When F diffusing interstitially in hexagonal AlNTi2 (No. 194) is calculated with RPBE on rescaled r2SCAN geometries (remark: not checked against measurements), the energy barrier to diffusion parallel to the (001) plane uncorrected for zero-point vibrations is 1.05 eV and the migration energy Em within the (001) plane including r2SCAN ZPE is 1.04 eV. When F diffusing interstitially in trigonal CTa2 (No. 164) is calculated with RPBE on rescaled r2SCAN geometries (remark: not checked against measurements), the energy barrier to diffusion parallel to the (001) plane uncorrected for zero-point vibrations is 1.60 eV and the migration energy Em within the (001) plane including r2SCAN ZPE is 1.57 eV.